Simulation summary

[PBEsol] MgTi2Ga2 in P4/mbm, (100) surface, 6.9 Å film: work function Φ = 3.81 eV